Calculated properties

When Ti2AlO (space group P6_3/mmc) is calculated with HSE06, the computed E_g is 0.00 eV. When coesite (SiO2) ((100) biaxial strain, ε = -1%) is calculated with GW (G0W0 from r2SCAN), the computed E_g is 9.07 eV. Experimentally, unstrained SiO2 (phase not stated) has a band gap of 9.0 eV (indirect). We ran PBEsol+DMFT on Co3CuAl4 (space group P2/m) and found that its computed E_g is 0.00 eV. When SiTe (space group Imma) (keeping the SiSe lattice) is calculated with HSE06+D3(BJ), the computed E_g is 0.00 eV. Measurements on unstrained SiTe (amorphous) find an optical gap of 1.24 eV (mobility edge to mobility edge transition, pump-probe reflectivity). We ran rSCAN on ordered Mg0.5Zn0.5S (space group P3m1) and found that its computed E_g is 3.04 eV. When MoPd8 (space group I4/mmm) ((001) biaxial strain, ε = -0.75%) is calculated with r2SCAN+SOC, the computed E_g is 0.00 eV. We ran HSE06 on Ta2W3 (space group R-3m) and found that its computed E_g is 0.00 eV. We ran r²SCAN on CaAg2Ge2 (space group I4/mmm) (under biaxial strain of +4.5% in the (001) plane, other dimensions fixed) and found that its computed E_g is 0.00 eV. We ran HSE06 on NiSi (space group Pmmn) and found that its computed E_g is 0.00 eV. When NiSi (Pnma) is measured, the band gap is 0 eV (metallic, no gap). We ran evGW0@r2SCAN on CdIn4Se7 (space group C2/c) (keeping the CdGa4Se7 lattice) and found that its computed E_g is 1.43 eV. When Cs2CrClBr5 (space group I4mm) is calculated with vdW-DF-cx, the computed E_g is 0.00 eV. When baddeleyite-type TaNO is calculated with HSE06, the computed E_g is 3.16 eV. Experiment gives it a band gap of 2.5 eV (approximate value). We ran HSE06 on Pb2Se3 (space group R-3c) (under biaxial strain of +1% in the (0001) plane, other dimensions fixed) and found that its computed E_g is 0.00 eV. When C6H10Cl4N4Ni (space group P-1) is calculated with LDA, the computed E_g is 0.59 eV. We ran PBEsol+DMFT on Ti2Mn2Pt2AlGe (space group P-4m2) and found that its computed E_g is 0.00 eV. We ran PBEsol+DMFT on Sc2MnPt9 (space group P4/mmm) and found that its computed E_g is 0.00 eV. We ran AM05 on Cd4Zn2S3Te3 (space group Cm) ((001) biaxial strain, ε = +0.5%) and found that its computed E_g is 0.26 eV. When Rb2MnFeC6N6 (space group Fm-3m) ([111] axis strained uniaxially by -0.5%) is calculated with r²SCAN, the computed E_g is 0.00 eV. When Sc5Co4Pd (space group P4/mmm) (under biaxial strain of -3% in the (001) plane, other dimensions fixed) is calculated with PBEsol, the computed E_g is 0.00 eV. When In3Al2N5 (space group C2/m) is calculated with HSE06, the computed E_g is 2.37 eV. Experiment gives Al0.40In0.60N (alloy, P63mc) an optical gap of 2.3 eV (film, 298 K, apparent gap, high residual carrier concentration, optical transmittance). We ran HSE06 on Ga2S3 (space group Cm) ([001] axis strained uniaxially by +0.8%) and found that its computed E_g is 2.61 eV. Experiment gives unstrained Ga2S3 (Cc) a band gap of 2.8 eV. We ran HSEsol on NaBi2TaO6 (space group R3) (R3-type order, 46% pairs of dissimilar atoms) and found that its computed E_g is 3.65 eV. We ran B3LYP on ordered Sc0.4In0.2Ga0.4N (space group C2/m) and found that its computed E_g is 3.67 eV. We ran LAK on Mo2Au (space group I4/mmm) (under an applied pressure of 10 GPa) and found that its computed E_g is 0.00 eV. When Be2CdZn2Se5 (space group I-4m2) is calculated with HSE06, the computed E_g is 2.59 eV. When Pb2SnTiO6 (space group P4/mmm) is calculated with WC, the computed E_g is 1.81 eV. We ran HSE03 on Sc2MnAgC (space group P4/mmm) (remark: not the ground state) and found that its computed E_g is 0.00 eV. When α-PbO (space group P4/nmm) (+4.5% shear strain between [100] and [001]) is calculated with SG4, the computed E_g is 1.15 eV. As measured, unstrained PbO (α, P4/nmm) has a band gap of 1.96 eV (direct). We ran DSH on CoAlCl6 (space group C2/m) and found that its computed E_g is 5.15 eV. We ran HSE06+D3 on C2H8AtN (space group C2/m) and found that its computed E_g is 4.76 eV. We ran HSE06 on Zr8Ir5RhPd2 (space group Cm) and found that its computed E_g is 0.00 eV. When Cr2MoCo5 (space group Cmmm) is calculated with r2SCAN+rVV10, the computed E_g is 0.00 eV.